Calculated properties

Within binary-encounter-Bethe (BEB) theory on G0W0 levels//ωB97X-D3(BJ), gaseous SnMe2Br (name: bromodimethyltin) (remark: not checked against measurements) is found to have an electron-impact ionisation rate coefficient for Maxwellian electrons at kT = 2 eV of 7.2e-16 m³/s, an electron-impact ionisation rate coefficient for Maxwellian electrons at kT = 3 eV of 5e-15 m³/s, an electron-impact ionisation rate coefficient for Maxwellian electrons at kT = 5 eV of 2.8e-14 m³/s and an electron-impact ionisation rate coefficient for Maxwellian electrons at kT = 10 eV of 1.3e-13 m³/s.
Within binary-encounter-Bethe (BEB) theory on G0W0 levels//ωB97X-D3(BJ), gaseous W(CO)3(PH3) (name: tricarbonyl(phosphine)tungsten) (remark: not checked against measurements) is found to have an electron-impact ionisation rate coefficient for Maxwellian electrons at kT = 2 eV of 1.6e-15 m³/s, an electron-impact ionisation rate coefficient for Maxwellian electrons at kT = 3 eV of 8.4e-15 m³/s, an electron-impact ionisation rate coefficient for Maxwellian electrons at kT = 5 eV of 3.9e-14 m³/s and an electron-impact ionisation rate coefficient for Maxwellian electrons at kT = 10 eV of 1.7e-13 m³/s.
Within binary-encounter-Bethe (BEB) theory on Hartree-Fock orbitals with an ωB97M-V threshold, gaseous BMe2Ph (name: dimethyl(phenyl)borane) (remark: not checked against measurements) is found to have an electron-impact ionisation rate coefficient for Maxwellian electrons at kT = 2 eV of 5.7e-16 m³/s, an electron-impact ionisation rate coefficient for Maxwellian electrons at kT = 3 eV of 4.2e-15 m³/s, an electron-impact ionisation rate coefficient for Maxwellian electrons at kT = 5 eV of 2.6e-14 m³/s and an electron-impact ionisation rate coefficient for Maxwellian electrons at kT = 10 eV of 1.4e-13 m³/s.
gaseous SiH3(OSiMe3) (name: (trimethylsiloxy)silane) was studied in binary-encounter-Bethe (BEB) theory on G0W0 levels//ωB97X-D3(BJ) (remark: not checked against measurements), where its electron-impact ionisation rate coefficient for Maxwellian electrons at kT = 2 eV equals 2.9e-16 m³/s, its electron-impact ionisation rate coefficient for Maxwellian electrons at kT = 3 eV equals 2.9e-15 m³/s, its electron-impact ionisation rate coefficient for Maxwellian electrons at kT = 5 eV equals 2.2e-14 m³/s and its electron-impact ionisation rate coefficient for Maxwellian electrons at kT = 10 eV equals 1.2e-13 m³/s.
Within binary-encounter-Bethe (BEB) theory on G0W0 levels//ωB97X-D3(BJ), gaseous SiHBr2I (name: dibromoiodosilane) (remark: not checked against measurements) is found to have an electron-impact ionisation rate coefficient for Maxwellian electrons at kT = 2 eV of 5.8e-16 m³/s, an electron-impact ionisation rate coefficient for Maxwellian electrons at kT = 3 eV of 4.8e-15 m³/s, an electron-impact ionisation rate coefficient for Maxwellian electrons at kT = 5 eV of 3e-14 m³/s and an electron-impact ionisation rate coefficient for Maxwellian electrons at kT = 10 eV of 1.4e-13 m³/s.
Within binary-encounter-Bethe (BEB) theory on G0W0 levels//ωB97X-D3(BJ), gaseous Ti(CH2Ph)Cl3 (name: (benzyl)trichlorotitanium) (remark: not checked against measurements) is found to have an electron-impact ionisation rate coefficient for Maxwellian electrons at kT = 2 eV of 7.9e-16 m³/s, an electron-impact ionisation rate coefficient for Maxwellian electrons at kT = 3 eV of 6.4e-15 m³/s, an electron-impact ionisation rate coefficient for Maxwellian electrons at kT = 5 eV of 4.2e-14 m³/s and an electron-impact ionisation rate coefficient for Maxwellian electrons at kT = 10 eV of 2.2e-13 m³/s.
gaseous GeMe2(NH2) (name: amidodimethylgermanium) was studied in binary-encounter-Bethe (BEB) theory on G0W0 levels//ωB97X-D3(BJ) (remark: not checked against measurements), where its electron-impact ionisation rate coefficient for Maxwellian electrons at kT = 2 eV equals 6.9e-16 m³/s, its electron-impact ionisation rate coefficient for Maxwellian electrons at kT = 3 eV equals 4.1e-15 m³/s, its electron-impact ionisation rate coefficient for Maxwellian electrons at kT = 5 eV equals 2.2e-14 m³/s and its electron-impact ionisation rate coefficient for Maxwellian electrons at kT = 10 eV equals 1e-13 m³/s.
gaseous THF (name: tetrahydrofuran) was studied in binary-encounter-Bethe (BEB) theory on G0W0 levels//ωB97X-D3(BJ) (remark: not checked against measurements), where its electron-impact ionisation rate coefficient for Maxwellian electrons at kT = 2 eV equals 2e-16 m³/s, its electron-impact ionisation rate coefficient for Maxwellian electrons at kT = 3 eV equals 1.9e-15 m³/s, its electron-impact ionisation rate coefficient for Maxwellian electrons at kT = 5 eV equals 1.4e-14 m³/s and its electron-impact ionisation rate coefficient for Maxwellian electrons at kT = 10 eV equals 7.9e-14 m³/s.
gaseous RuClBr3 (name: tribromochlororuthenium) was studied in binary-encounter-Bethe (BEB) theory on G0W0 levels//ωB97X-D3(BJ) (remark: not checked against measurements), where its electron-impact ionisation rate coefficient for Maxwellian electrons at kT = 2 eV equals 6.8e-16 m³/s, its electron-impact ionisation rate coefficient for Maxwellian electrons at kT = 3 eV equals 5.5e-15 m³/s, its electron-impact ionisation rate coefficient for Maxwellian electrons at kT = 5 eV equals 3.5e-14 m³/s and its electron-impact ionisation rate coefficient for Maxwellian electrons at kT = 10 eV equals 1.7e-13 m³/s.
gaseous BBr2 (name: boron dibromide) was studied in binary-encounter-Bethe (BEB) theory on G0W0 levels//ωB97X-D3(BJ) (remark: not checked against measurements), where its electron-impact ionisation rate coefficient for Maxwellian electrons at kT = 2 eV equals 3.6e-16 m³/s, its electron-impact ionisation rate coefficient for Maxwellian electrons at kT = 3 eV equals 2.8e-15 m³/s, its electron-impact ionisation rate coefficient for Maxwellian electrons at kT = 5 eV equals 1.7e-14 m³/s and its electron-impact ionisation rate coefficient for Maxwellian electrons at kT = 10 eV equals 8.2e-14 m³/s.
Within binary-encounter-Bethe (BEB) theory on G0W0 levels//ωB97X-D3(BJ), gaseous PMe2(SMe) (name: (methanethiolato)dimethylphosphine) (remark: not checked against measurements) is found to have an electron-impact ionisation rate coefficient for Maxwellian electrons at kT = 2 eV of 7.7e-16 m³/s, an electron-impact ionisation rate coefficient for Maxwellian electrons at kT = 3 eV of 5.2e-15 m³/s, an electron-impact ionisation rate coefficient for Maxwellian electrons at kT = 5 eV of 3e-14 m³/s and an electron-impact ionisation rate coefficient for Maxwellian electrons at kT = 10 eV of 1.4e-13 m³/s.
gaseous BCl2(OH2) (name: aquadichloroboron) was studied in binary-encounter-Bethe (BEB) theory on G0W0 levels//ωB97X-D3(BJ) (remark: not checked against measurements), where its electron-impact ionisation rate coefficient for Maxwellian electrons at kT = 2 eV equals 5e-16 m³/s, its electron-impact ionisation rate coefficient for Maxwellian electrons at kT = 3 eV equals 3.2e-15 m³/s, its electron-impact ionisation rate coefficient for Maxwellian electrons at kT = 5 eV equals 1.8e-14 m³/s and its electron-impact ionisation rate coefficient for Maxwellian electrons at kT = 10 eV equals 8.7e-14 m³/s.
gaseous Sn(nBu)Cl2 (name: butyldichlorotin) was studied in binary-encounter-Bethe (BEB) theory on G0W0 levels//ωB97X-D3(BJ) (remark: not checked against measurements), where its electron-impact ionisation rate coefficient for Maxwellian electrons at kT = 2 eV equals 5.8e-16 m³/s, its electron-impact ionisation rate coefficient for Maxwellian electrons at kT = 3 eV equals 4.9e-15 m³/s, its electron-impact ionisation rate coefficient for Maxwellian electrons at kT = 5 eV equals 3.2e-14 m³/s and its electron-impact ionisation rate coefficient for Maxwellian electrons at kT = 10 eV equals 1.7e-13 m³/s.
gaseous GaMe2Ph (name: dimethyl(phenyl)gallium) was studied in binary-encounter-Bethe (BEB) theory on G0W0 levels//ωB97X-D3(BJ) (remark: not checked against measurements), where its electron-impact ionisation rate coefficient for Maxwellian electrons at kT = 2 eV equals 8.2e-16 m³/s, its electron-impact ionisation rate coefficient for Maxwellian electrons at kT = 3 eV equals 6e-15 m³/s, its electron-impact ionisation rate coefficient for Maxwellian electrons at kT = 5 eV equals 3.6e-14 m³/s and its electron-impact ionisation rate coefficient for Maxwellian electrons at kT = 10 eV equals 1.8e-13 m³/s.
Within binary-encounter-Bethe (BEB) theory on G0W0 levels//ωB97X-D3(BJ), gaseous SnMeBr2 (name: dibromo(methyl)tin) (remark: not checked against measurements) is found to have an electron-impact ionisation rate coefficient for Maxwellian electrons at kT = 2 eV of 6.6e-16 m³/s, an electron-impact ionisation rate coefficient for Maxwellian electrons at kT = 3 eV of 5e-15 m³/s, an electron-impact ionisation rate coefficient for Maxwellian electrons at kT = 5 eV of 3e-14 m³/s and an electron-impact ionisation rate coefficient for Maxwellian electrons at kT = 10 eV of 1.4e-13 m³/s.
gaseous GeOCl2 (name: dichlorooxogermanium) was studied in binary-encounter-Bethe (BEB) theory on G0W0 levels//ωB97X-D3(BJ) (remark: not checked against measurements), where its electron-impact ionisation rate coefficient for Maxwellian electrons at kT = 2 eV equals 1.5e-16 m³/s, its electron-impact ionisation rate coefficient for Maxwellian electrons at kT = 3 eV equals 1.6e-15 m³/s, its electron-impact ionisation rate coefficient for Maxwellian electrons at kT = 5 eV equals 1.2e-14 m³/s and its electron-impact ionisation rate coefficient for Maxwellian electrons at kT = 10 eV equals 7.1e-14 m³/s.
Within binary-encounter-Bethe (BEB) theory on G0W0 levels//ωB97X-D3(BJ), gaseous ZnF2 (name: zinc difluoride) (remark: not checked against measurements) is found to have an electron-impact ionisation rate coefficient for Maxwellian electrons at kT = 2 eV of 2e-17 m³/s, an electron-impact ionisation rate coefficient for Maxwellian electrons at kT = 3 eV of 3.1e-16 m³/s, an electron-impact ionisation rate coefficient for Maxwellian electrons at kT = 5 eV of 3.2e-15 m³/s and an electron-impact ionisation rate coefficient for Maxwellian electrons at kT = 10 eV of 2.3e-14 m³/s.
gaseous TeF6 (name: tellurium hexafluoride) was studied in binary-encounter-Bethe (BEB) theory on G0W0 levels//ωB97X-D3(BJ) (remark: not checked against measurements), where its electron-impact ionisation rate coefficient for Maxwellian electrons at kT = 2 eV equals 1.2e-17 m³/s, its electron-impact ionisation rate coefficient for Maxwellian electrons at kT = 3 eV equals 2.7e-16 m³/s, its electron-impact ionisation rate coefficient for Maxwellian electrons at kT = 5 eV equals 3.8e-15 m³/s and its electron-impact ionisation rate coefficient for Maxwellian electrons at kT = 10 eV equals 3.6e-14 m³/s.
Within binary-encounter-Bethe (BEB) theory on G0W0 levels//ωB97X-D3(BJ), gaseous TiCl3(OCH2CF3) (name: trichloro(2,2,2-trifluoroethoxo)titanium) (remark: not checked against measurements) is found to have an electron-impact ionisation rate coefficient for Maxwellian electrons at kT = 2 eV of 2.5e-16 m³/s, an electron-impact ionisation rate coefficient for Maxwellian electrons at kT = 3 eV of 2.8e-15 m³/s, an electron-impact ionisation rate coefficient for Maxwellian electrons at kT = 5 eV of 2.2e-14 m³/s and an electron-impact ionisation rate coefficient for Maxwellian electrons at kT = 10 eV of 1.3e-13 m³/s.
Within binary-encounter-Bethe (BEB) theory on G0W0 levels//ωB97X-D3(BJ), gaseous RuCpMe(CO) (name: carbonyl(cyclopentadienyl)(methyl)ruthenium) (remark: not checked against measurements) is found to have an electron-impact ionisation rate coefficient for Maxwellian electrons at kT = 2 eV of 1.3e-15 m³/s, an electron-impact ionisation rate coefficient for Maxwellian electrons at kT = 3 eV of 8.1e-15 m³/s, an electron-impact ionisation rate coefficient for Maxwellian electrons at kT = 5 eV of 4.2e-14 m³/s and an electron-impact ionisation rate coefficient for Maxwellian electrons at kT = 10 eV of 1.9e-13 m³/s.
gaseous MoO2(acac)2 (name: bis(acetylacetonato)dioxomolybdenum) was studied in binary-encounter-Bethe (BEB) theory on G0W0 levels//ωB97X-D3(BJ) (remark: not checked against measurements), where its electron-impact ionisation rate coefficient for Maxwellian electrons at kT = 2 eV equals 8.3e-16 m³/s, its electron-impact ionisation rate coefficient for Maxwellian electrons at kT = 3 eV equals 6.8e-15 m³/s, its electron-impact ionisation rate coefficient for Maxwellian electrons at kT = 5 eV equals 4.6e-14 m³/s and its electron-impact ionisation rate coefficient for Maxwellian electrons at kT = 10 eV equals 2.5e-13 m³/s.
Within binary-encounter-Bethe (BEB) theory on G0W0 levels//ωB97X-D3(BJ), gaseous RuHCl2 (name: dichlorohydridoruthenium) (remark: not checked against measurements) is found to have an electron-impact ionisation rate coefficient for Maxwellian electrons at kT = 2 eV of 2.9e-16 m³/s, an electron-impact ionisation rate coefficient for Maxwellian electrons at kT = 3 eV of 2.7e-15 m³/s, an electron-impact ionisation rate coefficient for Maxwellian electrons at kT = 5 eV of 1.8e-14 m³/s and an electron-impact ionisation rate coefficient for Maxwellian electrons at kT = 10 eV of 9.4e-14 m³/s.
gaseous WCl5(OSiMe3) (name: pentachloro(trimethylsiloxo)tungsten) was studied in binary-encounter-Bethe (BEB) theory on Hartree-Fock orbitals with an ωB97M-V threshold (remark: not checked against measurements), where its electron-impact ionisation rate coefficient for Maxwellian electrons at kT = 2 eV equals 4.9e-16 m³/s, its electron-impact ionisation rate coefficient for Maxwellian electrons at kT = 3 eV equals 4.8e-15 m³/s, its electron-impact ionisation rate coefficient for Maxwellian electrons at kT = 5 eV equals 3.6e-14 m³/s and its electron-impact ionisation rate coefficient for Maxwellian electrons at kT = 10 eV equals 2e-13 m³/s.
Within binary-encounter-Bethe (BEB) theory on G0W0 levels//ωB97X-D3(BJ), gaseous Nb(NMe2)4 (name: tetrakis(dimethylamido)niobium) (remark: not checked against measurements) is found to have an electron-impact ionisation rate coefficient for Maxwellian electrons at kT = 2 eV of 2.7e-15 m³/s, an electron-impact ionisation rate coefficient for Maxwellian electrons at kT = 3 eV of 1.4e-14 m³/s, an electron-impact ionisation rate coefficient for Maxwellian electrons at kT = 5 eV of 7.2e-14 m³/s and an electron-impact ionisation rate coefficient for Maxwellian electrons at kT = 10 eV of 3.2e-13 m³/s.